{"formula": "HfTeHI", "sg": "R3m", "case": "sheet, 2 layers", "xc": "LDA", "remark": "doubtful", "electron affinity [eV]": 2.6}